Simulation summary

Ni2Zn2Ge (space group #164), (10-10) slab, t_film = 10.2 Å by r2SCAN → WF 4.38 eV
IrRh (space group Pmmn), (110) surface, 8.8 Å film by HSE06 → WF 5.32 eV
Sc2SiS, (11-20) film, about 7 Å thick ({110} on the underlying cubic axes), with Ga for the outermost Sc by r2SCAN → WF 4.51 eV
hcp Sn, (0001) slab, t_film = 5.3 Å by HSE12 (remark: doubtful) → WF 4.24 eV; vs measured: Sn (phase not stated): work function = 4.42 eV (relatively uncertain value, contact potential difference)
NbS2 (space group R3m), sheet, 1 layer by rVV10 → WF 5.46 eV
CoNi2Zn (space group #139), (100) slab, t_film = 3.5 Å by LDA → WF 4.67 eV
Mo2C (space group #166), (11-20) slab, t_film = 8.9 Å by HSE06 → WF 3.96 eV; vs measured: Mo2C (phase not stated): work function = 4.74 eV
Hf3Zn2 (space group #123), (110) slab, t_film = 9.1 Å by PBEsol → WF 4.30 eV